Simulation summary

formula; space group; theory; remark; result
ScPtZn; I4mm; AM05; -; "mean density of states in a window of roughly ±0.2 eV centred on E_F 0.371 states/eV per atom; average Fermi velocity 4.766 10⁵ m/s"
KTlSn2Br6; R3; r²SCAN; doubtful: it relaxed to a cell whose proportions differ from the given one's by over 8%; mean atomic volume 38.6 Å³ per atom
ordered ZnSnS1.5Se0.5; Cm; N12; -; m_e* 0.43 m_e
NbNi2Cu; I4/mmm; r²SCAN; -; "ρ_0λ within the basal plane 19.14 10⁻¹⁶ Ω m²; ρ_0λ along c 18.08 10⁻¹⁶ Ω m²"